Simulation summary

When the D0a MoNi3 (100) surface (4.2 Å thin film) is calculated with GGA-PBEsol, the work function is 5.12 eV. We ran GGA-PBE on the beta-NaFeO2-type MgN2Si (100) surface (13.3 Å thin film) and found that its ionization potential is 4.78 eV. We ran r2SCAN meta-GGA on the point defect Ti(Zr) in monoclinic Al3Zr [C2/m, No. 12] (1 out of 8) and found that its lattice constant a is 5.635 Å, its lattice constant b is 5.636 Å, its lattice constant c is 9.032 Å, its mean distance from the doped site to its 12 nearest neighbours is 2.855 Å and its change in volume per atom is -1.178 %. When the neutral point defect N(i) in rhombohedral Au5CuSn6 [R-3, No. 148] (24 atoms/cell) is calculated with r2SCAN+SOC, the density of states within about 0.4 eV of the Fermi level is 0.344 states/eV per atom. We ran DFT-LDA on the trigonal AlAsInSb (11-20) surface [P3m1, No. 156] (8.6 Å thin film) (remark: doubtful: it includes the strain energy of another functional's geometry) and found that its surface energy is 0.62 J/m2. We ran GGA-PBEsol on the point defect Bi(Te) in orthorhombic AlNaSTe [Pmm2, No. 25] (1 out of 8) and found that its calculated gap between filled and empty levels is 0.000 eV. When beta-MoGe2 [I4/mmm] is calculated with r2SCAN meta-GGA, the density of states within about 0.4 eV of the Fermi level is 0.221 states/eV per atom. When the (11-20) surface of GaAlPSb [R3m] (6.1 Å film) is calculated with GGA-PBEsol, the mean distance to the nearest neighbour is 2.439 Å, the distance between the film's outermost nuclei is 4.771 Å and the shortest distance between two atoms is 2.319 Å. When ζ-C3Nb4 is calculated with r2SCAN meta-GGA, the density of states within about 0.2 eV of the Fermi level is 0.377 states/eV per atom. We ran HSE06@PBE on the (110) surface of chalcopyrite AgGaS2 [I-42d] (8.0 Å film) and found that its electron affinity is 3.99 eV. When monoclinic C5Hf6 [C2/m, No. 12] is calculated with GGA-PBE, the shortest distance between two atoms is 2.227 Å. When an isolated sheet of rhombohedral Sb2Se3 [R-3m, No. 166] (2L) is calculated with SevenNet-0+D3(BJ) (machine-learned potential), the cleavage energy is 0.43 J/m2. When the tetragonal Cu6P5Sr2 (101) surface [I4/mmm, No. 139] (12.2 Å thin film) is calculated with GGA-PBE, the work function is 3.97 eV. When triclinic AlPbSi2Y2 [P-1, No. 2] is calculated with GGA-PBE, the density of states within about 0.4 eV of the Fermi level is 0.431 states/eV per atom. We ran DFT-LDA on the neutral point defect Zn(Cd) in rhombohedral CdO6Sn2Zn [R3, No. 146] (pure-element reservoirs, 40-atom supercell) (remark: doubtful: it includes the strain energy of another functional's geometry) and found that its formation energy is -0.03 eV. We ran GGA-PBE on the neutral point defect B(i) in rhombohedral Al4NiPt3 [R3, No. 146] (-0.5% equibiaxial strain in (0001) ∥ cubic {111}, supercell size: 32 atoms, pure elemental reservoirs) (remark: doubtful: it includes the strain energy of another functional's geometry) and found that its formation energy is 2.49 eV.